Simulation summary

Task: estimate the r2SCAN with HSE06 band edges result for the point defect Si_N in Al₇InN₈ in Cm (an ordered alloy, on the 2a site with 4 Al neighbours at a mean 1.94 Å, with chemical potentials relative to the elements of -2.71 eV for Si and -0.2 eV for N) (remark: an unsure finite-size correction; not checked against measurements).
Answer: defect formation energy ΔHD,q (q = +5, EF = EV) 2.50 eV and defect formation energy ΔHD,q (q = +3, EF = EV) 5.27 eV

Task: estimate the hybrid DFT (HSE06) result for the point defect Asᵢ in α-Si₃N₄ in P31c (with the pure elements as reservoirs) (remark: a lower state may be missing; not checked against measurements).
Answer: defect formation energy ΔHD,q (q = -1, EF = EV) 9.07 eV, defect formation energy ΔHD,q (q = -2, EF = EV) 14.00 eV and defect formation energy ΔHD,q (q = -3, EF = EV) 19.06 eV

Q: What does hybrid DFT (HSE06) give for B on S's site in 2H-WS2 in P63/mmc (with the pure elements as reservoirs) (remark: not converged with the cell's size; not checked against measurements)?
A: The defect formation energy ΔHD,q (q = 0, EF = EV) is 4.16 eV.

Q: What does r2SCAN with HSE06 band edges give for the point defect Sb_Se in cubic ZnSe (in the growth that favours it most, with chemical potentials relative to the elements of -0.15 eV for Sb and -1.7 eV for Se) (remark: the defect may not keep this charge in a larger cell; not checked against measurements)?
A: The defect formation energy ΔHD,q (q = +2, EF = EV) is 1.11 eV.

Q: What does hybrid DFT (HSE06) give for interstitial Mo in tetragonal BaTiO3 in P4mm (with the pure elements as reservoirs) (remark: the perfect host is probably unstable at 0 K; a lower state may be missing; a hybrid suits this metal reservoir poorly; not checked against measurements)?
A: The defect formation energy ΔHD,q (q = +1, EF = EV) is 3.19 eV and the defect formation energy ΔHD,q (q = 0, EF = EV) is 6.46 eV.

Task: estimate the r2SCAN with HSE06 band edges result for the point defect Br_O in bixbyite In₂O₃ (in the growth that favours it most, with chemical potentials relative to the elements of -1.37 eV for Br and -2.98 eV for O) (remark: not converged with the cell's size; not checked against measurements).
Answer: defect formation energy ΔHD,q (q = +1, EF = EV) -0.02 eV and formation energy (EF = Eg/2) 1.28 eV

Task: estimate the r2SCAN with HSE06 band edges result for As on O's site in Pb2ZrTiO6 in R3m (on the 9b site with 1 Zr + 1 Ti + 1 Pb neighbours at a mean 2.19 Å, in the growth that favours it most, with chemical potentials relative to the elements of -0.07 eV for As and -2.35 eV for O) (remark: not checked against measurements).
Answer: defect formation energy ΔHD,q (q = +4, EF = EV) -3.79 eV, defect formation energy ΔHD,q (q = +3, EF = EV) -1.97 eV, defect formation energy ΔHD,q (q = +2, EF = EV) 0.63 eV, defect formation energy ΔHD,q (q = +1, EF = EV) 2.61 eV, defect formation energy ΔHD,q (q = 0, EF = EV) 4.83 eV and defect formation energy ΔHD,q (q = -1, EF = EV) 6.57 eV

Q: What does r2SCAN with HSE06 band edges give for the point defect Ge_Si in Si₂CN₄ in Aea2 (with chemical potentials relative to the elements of -0.37 eV for Ge and -2.98 eV for Si) (remark: the host itself is unstable; the chemical potentials are unsure; not checked against measurements)?
A: The defect formation energy ΔHD,q (q = 0, EF = EV) is 0.25 eV and the formation energy (EF = Eg/2) is 0.25 eV.

Q: What does r2SCAN with HSE06 band edges give for Fe on Ga's site in beta-Ga2O3 in C2/m (on the 4i site with 6 O neighbours at a mean 2.00 Å, in the growth that favours it most, with chemical potentials relative to the elements of -2.59 eV for Fe and -3.57 eV for Ga) (remark: not checked against measurements)?
A: The defect formation energy ΔHD,q (q = +2, EF = EV) is -1.90 eV, the defect formation energy ΔHD,q (q = +1, EF = EV) is -1.08 eV, the defect formation energy ΔHD,q (q = 0, EF = EV) is 0.28 eV, the defect formation energy ΔHD,q (q = -1, EF = EV) is 4.29 eV and the formation energy (EF = Eg/2) is 0.28 eV.

Q: What does r2SCAN+rVV10 with HSE06 band edges give for the point defect Cu_Ge in Ge₄Se₃S in P-1 (an ordered alloy, on the 2i site with 1 S + 2 Se neighbours at a mean 2.53 Å, in the growth that favours it most, with chemical potentials relative to the elements of -0.37 eV for Cu and 0 eV for Ge) (remark: not checked against measurements)?
A: The defect formation energy ΔHD,q (q = 0, EF = EV) is 1.18 eV, the defect formation energy ΔHD,q (q = -1, EF = EV) is 1.24 eV, the defect formation energy ΔHD,q (q = -2, EF = EV) is 3.30 eV, the defect formation energy ΔHD,q (q = -3, EF = EV) is 4.05 eV and the formation energy (EF = Eg/2) is 0.51 eV.

Q: What does hybrid DFT (HSE06) give for the point defect Moᵢ in ferroelectric orthorhombic HfO₂ (with the pure elements as reservoirs) (remark: a lower state may be missing; a hybrid suits this metal reservoir poorly; not checked against measurements)?
A: The defect formation energy ΔHD,q (q = +1, EF = EV) is 2.56 eV and the defect formation energy ΔHD,q (q = 0, EF = EV) is 6.86 eV.

Q: What does r2SCAN with HSE06 band edges give for the point defect S_O in hafnon (HfSiO₄) (in the growth that favours it most, with chemical potentials relative to the elements of 0 eV for S and -3.12 eV for O) (remark: not checked against measurements)?
A: The defect formation energy ΔHD,q (q = +3, EF = EV) is -1.48 eV, the defect formation energy ΔHD,q (q = +2, EF = EV) is -0.73 eV, the defect formation energy ΔHD,q (q = +1, EF = EV) is 0.93 eV, the defect formation energy ΔHD,q (q = 0, EF = EV) is 2.60 eV, the defect formation energy ΔHD,q (q = -1, EF = EV) is 9.11 eV and the defect formation energy ΔHD,q (q = -2, EF = EV) is 14.71 eV.

Task: estimate the r2SCAN with HSE06 band edges result for the point defect B_Ga in zinc-blende GaAs in F-43m (in the growth that favours it most, with chemical potentials relative to the elements of -0.24 eV for B and -0.9 eV for Ga) (remark: not checked against measurements).
Answer: defect formation energy ΔHD,q (q = 0, EF = EV) 1.07 eV and formation energy (EF = Eg/2) 1.07 eV

Q: What does r2SCAN with HSE06 band edges give for the point defect Ti_Li in ferroelectric NbLiO₃ in R3c (in the growth that favours it most, with chemical potentials relative to the elements of -2.9 eV for Ti and -2.02 eV for Li) (remark: not checked against measurements)?
A: The defect formation energy ΔHD,q (q = +3, EF = EV) is -11.35 eV, the defect formation energy ΔHD,q (q = +2, EF = EV) is -7.47 eV, the defect formation energy ΔHD,q (q = +1, EF = EV) is -3.15 eV and the formation energy (EF = Eg/2) is -3.81 eV.

Task: estimate the r2SCAN with HSE06 band edges result for the point defect Na_C in 4H-SiC (on the 2b site with 4 Si neighbours at a mean 1.88 Å, in the growth that favours it most, with chemical potentials relative to the elements of -0.14 eV for Na and -0.59 eV for C) (remark: not converged with the cell's size; an unsure finite-size correction; not checked against measurements).
Answer: defect formation energy ΔHD,q (q = +3, EF = EV) 4.26 eV

Q: What does r2SCAN+rVV10 with HSE06 band edges give for the point defect Cuᵢ in zinc-blende ZnTe (in the growth that favours it most, with chemical potentials relative to the elements of 0 eV for Cu) (remark: a lower state may be missing; not checked against measurements)?
A: The defect formation energy ΔHD,q (q = +1, EF = EV) is 0.42 eV, the defect formation energy ΔHD,q (q = 0, EF = EV) is 2.27 eV and the formation energy (EF = Eg/2) is 1.58 eV.